Simulation summary

Formula & Space group & System & Functional & Remark & Result \\
\hline
tetragonal P42/nmc ZrO$_{2}$ with Er substituting 18.8% of the cation sites and charge-compensating vacancies on 4.69% of the O sites & - & unstressed, disorder represented by a single Zr$_{26}$Er$_{6}$O$_{61}$ quasirandom cell & LDA & not checked against measurements; nearer to cubic than to tetragonal & min(a$_{pc}$, b$_{pc}$, c$_{pc}$) 5.077 Å; pseudocubic lattice parameter b$_{pc}$, with a$_{pc}$ ≤ b$_{pc}$ ≤ c$_{pc}$ 5.080 Å; pseudocubic long-axis length 5.081 Å \\
Li2AgAl & F-43m & r2SCAN structure & PBEsol & - & average carrier speed at the Fermi level 10.4 ×10⁵ m/s \\
aqueous silicon nitride etch step in which water breaks the Si-N bond of the model cluster Si(NHSiH$_{3}$)$_{2}$(OH)-NHSiH$_{3}$ with the help of ethylene diamine & - & explicit solvation by 3 further H2O, 1 mol dm⁻³ etchant, by an associative mechanism & LC-ωPBE-D3(BJ)/SMD//B3LYP-D4 & this method missed its lab check; in ωB97M-V/SMD it lies below a neighboring minimum, so is no barrier from that side & Gibbs free energy of the second transition state (H transfer) relative to the separated reactants at 25 °C 54.3 kJ mol⁻¹; Gibbs free energy of the fourth transition state (Si-N bond cleavage) relative to the separated reactants at 25 °C 32.7 kJ mol⁻¹ \\
clean AlN(10-10) slab & - & In atom (bonded to 3 C, and to 2 N and Al of the surface) of intact adsorbed InMe3, surface concentration Γ = 1.08 nm⁻² & HSE06 ΔSCF on r²SCAN+rVV10 geometries & not checked against measurements; partly dissociated, with a bond stretched by over 18%; at best metastable, as a reacted form is lower & indium 3d5/2 core-electron binding energy relative to that of In bonded to 3 C in an isolated In(CH₃)₃ molecule -0.47 eV \\
platinum (Pt) & Fm-3m, #225 & freestanding 0.68 nm thick membrane with (111) surface orientation, made, 3-layer slab at 300 K, current in the [10-1] direction & PBEsol & not checked against measurements & Sharvin conductance per unit width with E$_{F}$ shifted by -0.2 eV 18.8 G₀/nm; Sharvin conductance per unit width with E$_{F}$ shifted by -0.1 eV 19.0 G₀/nm; Sharvin conductance per unit width with E$_{F}$ shifted by +0.1 eV 15.3 G₀/nm; Sharvin conductance per unit width with E$_{F}$ shifted by +0.2 eV 14.9 G₀/nm \\
atomic H adsorbed on Si-terminated TiSi(210) (axes b < c < a) & - & - & rev-vdW-DF2 & - & net adsorbate charge (Bader partitioning of the electron density) -0.61 e; work function change upon adsorption at one adsorbate per 0.97 nm² -0.08 eV; harmonic ν$_{max}$ of the adsorbate 1201 cm-1 \\
silicon carbide (SiC) & P6$_{3}$mc, #186 & C self-interstitial at the C-core basal 90° Shockley partial, 4H polytype, Burgers vector 1/3⟨1-100⟩, line along ⟨11-20⟩, glide plane (0001), core structure: glide set, with the double-period reconstruction, one defect per 12.3 Å of line & HSE06 on r²SCAN geometries & the same calculation in r2SCAN missed its lab check in Si & defect–dislocation interaction energy at defect charge q = 0, with attraction counted as positive 5.49 eV; defect–dislocation interaction energy at defect charge q = -1, with attraction counted as positive 5.94 eV \\
zinc-blende AlAs & F-43m & Si on Al's site, charge +1 & r2SCAN & - & Si off-centering distance d$_{off}$ 0.00 Å \\
Ru(CH3)F4(ads) → RuF4(ads) + CH3(ads) on Ru(0001) & - & - & optB88-vdW//rev-vdW-DF2 & this method puts whole depositions too far uphill & reaction energy at infinite separation of the adsorbed species -0.45 eV \\
neutral Rb atom interacting with a neutral Ta atom in vacuum & - & pair energy minus the sum of the isolated-atom energies, lowest state found & scalar-relativistic PBE0 & not checked against measurements & energy relative to the separated atoms at R = 0.35 Å 9172.0 eV; energy relative to the separated atoms at R = 0.4 Å 6278.4 eV; energy relative to the separated atoms at R = 0.45 Å 4430.7 eV; energy relative to the separated atoms at R = 0.5 Å 3169.5 eV; energy relative to the separated atoms at R = 0.6 Å 1658.2 eV; energy relative to the separated atoms at R = 0.7 Å 935.3 eV \\
gaseous (CH3)2NC(NH)NCH(CH3)2 & - & - & ωB97M-V//ωB97X-D3(BJ) & not checked against measurements & adiabatic IE with rearrangement upon ionization 5.44 eV \\
oxidative attack of aqueous HO$_{2}$⁻ on the Si–Ge bond of the SiH(GeH$_{3}$)(SiH$_{3}$)–GeH$_{3}$ cluster model of SiGe & - & stepwise oxidative pathway, 1 M etchant, 3 added explicit waters & ωB97M-V/SMD//B3LYP-D4 & this method missed its lab check & relative electronic energy of the pre-reactive complex (separated reactants set to zero) -27.2 kJ mol⁻¹; E$_{el}$(TS1, Si-O formation) − E$_{el}$(separated reactants) -23.8 kJ mol⁻¹; electronic energy of the adduct intermediate relative to the separated reactants -37.9 kJ mol⁻¹; electronic energy of the second transition state relative to the separated reactants (Ge-O forms, Si-Ge breaks and O-O breaks) -2.6 kJ/mol; product complex (PC) electronic energy relative to infinitely separated reactants -462.2 kJ mol⁻¹ \\
Hf2Si & I4/mcm & Si vacancy & LAK + defect scattering theory & not checked against measurements & isotropic average of the dilute-limit defect resistivity per at.% 26.5 μΩ cm per at.% \\
gaseous SnF2(NH2) & - & name: amidodifluorotin & ωB97M-V//ωB97X-D3(BJ) & - & Sn 5s character of the vertically ionized orbital 33 %; N 2p character of the vertically ionized orbital 26 %; Sn 5p character of the vertically ionized orbital 21 %; F 2p character of the vertically ionized orbital 15 %; weight of the vertical-ionisation hole orbital outside the span of the occupied free-atom shells 4 %; √⟨r²⟩ of the orbital emptied upon vertical ionization 1.8 Å \\
one Ti atom on suspended single-layer 1H-TaS$_{2}$ with one O substituting for S on the upper side & - & - & r²SCAN+rVV10 on rev-vdW-DF2 geometries & not checked against measurements; noisy, as this method makes the sheet falsely magnetic & through-sheet diffusion barrier from above, starting at the landing site 3.58 eV; E$_{a}$ for penetration of the sheet from below, from the landing site 3.21 eV \\
CH$_{3}$N(CH$_{2}$)CH$_{3}$* → CH$_{3}$N(CH$_{2}$)CH$_{2}$* + H* on Al/Sc-terminated Al$_{3}$Sc(111) & - & - & r²SCAN+rVV10//rev-vdW-DF2 & the same calculation in rev-vdW-DF2 missed its lab check & activation barrier relative to the adsorbed reactant 1.36 eV \\
product complex of the gas-phase protolysis Ir(acac)(CO)2 + HI → IrI(CO)2 + Hacac & - & singlet; Hacac: acetylacetone (enol), acac: acetylacetonate & ωB97X-D3(BJ) & - & H–O separation for the bond created by the reaction 0.99 Å; H-O MBO (bond formed on reaction) 0.91 \\
gas-phase dissociative electron attachment e⁻ + TaMe5 → TaMe4⁻ + CH3 & - & - & ωB97M-V//ωB97X-D3(BJ) & not checked against measurements & thermodynamic energy threshold E$_{thr}$ at 0 K 2.17 eV \\
SiH$_{2}$CH$_{2}$CHCH$_{2}$ adsorbed on δ-Ni$_{2}$Si(100) (b < a < c setting) with Ni termination & - & - & rev-vdW-DF2 & this method missed its lab check & E$_{form}$ (ref. CH$_{4}$(g), SiH$_{4}$(g), H$_{2}$(g)) 0.27 eV \\
low quartz (silica) & - & O-As pair ($\mathrm{O_{i}}$–$\mathrm{As_{Si}}$), charge -1, C1 symmetry, atom: the defect's O, with 1 Si and 1 As as neighbours & HSE06 at r²SCAN's lattice & - & highest single-atom vibrational wavenumber in a 72-site cell with one k-point and all other atoms frozen 731 cm-1 \\
atomic Al adsorbed on Al/Rh-terminated RhAl(110) & - & - & r²SCAN+rVV10//rev-vdW-DF2 & the same calculation in rev-vdW-DF2 missed its lab check & E$_{f}$ vs. bulk Al -0.55 eV \\
clean Cu(111) vs. amorphous TiO$_{2}$ with 4.1 OH/nm² & - & initial uptake of HfCl4 after the inhibitor acetylacetone (enol) (100 Pa; a layer with a one-molecule gap in each cell wherever it stays), partial pressure of the precursor: 10 Pa & transition-state theory on r²SCAN+rVV10 (no better than guessing on published processes) & this method missed its lab check on sticking probabilities; first steps on ideal surfaces, not a film's selectivity; one patch of a glass that a learned potential made; this approach missed its lab check on selectivity; uptake on Cu(111) may be too high & log10 of the uptake selectivity for Cu(111) over TiO$_{2}$ (ratio of rates) at 150 °C 0.0 \\
gaseous GaHMeCl⁻ & - & doublet, anion of: chlorohydrido(methyl)gallium & ωB97X-D3(BJ) & - & q$_{Hirshfeld}$(Ga) -0.02 e; Hirshfeld atomic charge of the terminal H on the Ga centre -0.21 e; Hirshfeld fragment charge of the CH3 ligand -0.32 e; q$_{Hirshfeld}$(Cl) -0.45 e; spin population (Hirshfeld) of the gallium atom 0.75; Hirshfeld N$_{α}$ − N$_{β}$ for the terminal H on the central Ga 0.08 \\
OH-terminated amorphous HfO$_{2}$ (6.7 OH nm⁻²) & - & reaction OH* + CF3C2H4SH → C3H4F3S* + H2O, 1.19 nm² periodic slab model & rev-vdW-DF2//r²SCAN+rVV10 & not checked against measurements; one patch of a glass that a learned potential made & reaction energy before product desorption, relative to the separated reactants -0.75 eV; reaction energy to the fully separated products, referenced to the separated reactants 0.75 eV; E$_{des}$ of the gaseous product 1.50 eV \\
amorphous Ga-Zn-O with Ga:Zn = 1:5 & - & Zn atom (neighbours O at 1.94, 1.97, 2.01 and 2.08 Å; nearest metal Zn at 2.86 Å; 4.21 Å from the defect) at interstitial H (charge 0; as H on metal; nearest metals Zn at 1.7 Å, Zn at 1.8 Å, Zn at 3.0 Å, Zn at 3.2 Å and Zn at 3.3 Å) & HSE06 on r²SCAN geometries & a learned potential made the glass; this form is never the stable one in HSE06 & s-like net spin within the atom's PAW radius -0.002 electrons; spin-up minus spin-down p occupancy of the atom's PAW sphere 0.000 electrons; local d spin magnetization in the PAW sphere 0.005 electrons \\
electron-impact ion-pair formation from gas-phase SiClBrI$_{2}$ giving SiClI$_{2}$⁺ and Br⁻ & - & - & CCSD(T)//ωB97X-D3(BJ) & not checked against measurements & thermodynamic energy threshold E$_{thr}$ at 0 K 7.76 eV \\
amorphous In-Ga-O with In:Ga = 1:1 & - & In atom (bonded to 5 O at 2.02 to 2.42 Å), melt-quench model no. 1, without defects & r²SCAN with semicore states & such values missed their lab check, which had only other elements; a learned potential made the glass & ¹¹⁵In C_Q 335 MHz \\
γ-magnesium silver antimonide & - & r²SCAN geometry & HSE06 + Boltzmann transport with a constant mean free path & the same calculation in r2SCAN missed its lab check; without dispersion, so weakly bound layers or chains may lie too far apart; the mean Hall coefficient's sign depends on the scattering that is assumed & normal Hall coefficient at 295 K (low field, negative for n-type conduction) 1.08 ×10⁻¹⁰ m³/C \\
zinc-blende GaAs & F-43m & Ga on As's site, charge +1, spin 3/2, about Td symmetry, nucleus: Ga with 4 As at 2.45 to 2.46 Å, 4.72 Å from the atom with the most spin, mean of 12 alike & DD-PBE0 on HSE06 geometries & the ground state is unsure & local spin population from Voronoi analysis -0.001 electrons \\
gaseous TaCl4(OAc) & - & name: (acetato)tetrachlorotantalum & B2GP-PLYP-D3(BJ)//ωB97X-D3(BJ) & not checked against measurements & ionisation energy (vertical) 11.07 eV; adiabatic IP 9.97 eV; vertical electron affinity 1.95 eV; adiabatic electron affinity E$_{ea}$ 2.22 eV; vertical photodetachment energy of the anion 2.50 eV \\
cubic calcium fluoride & - & Li substituting for Ca ($\mathrm{Li_{Ca}}$) & HSE06 & not checked against measurements & free-to-bound emission linewidth at 300 K (electron capture in charge state 0) 1.22 eV \\
thermal ALD of RhSi on Si-terminated MnP-type RhSi(011) (b < a < c) using CpRh(C2H4)2 followed by SiH$_{3}$N(CH$_{3}$)$_{2}$ & - & doses: 10 Pa for 2 s then 100 Pa for 10 s, with 5 s purges & a mean-field microkinetic model on RPBE//rev-vdW-DF2 (worse than guessing on published processes) & this model missed its lab check; the model has no sink for the precursor's carbon, so any that stays limits growth; no growth of RhSi; that may be false, as this functional puts deposition too far uphill & net Rh GPC at 100 °C 0.00 atoms/nm²; net Si GPC at 100 °C 0.00 atoms/nm²; net Rh GPC at 200 °C 0.00 atoms/nm²; net Si GPC at 200 °C 0.00 atoms/nm²; net Rh GPC at 300 °C 0.00 atoms/nm²; net Si GPC at 300 °C 0.00 atoms/nm² \\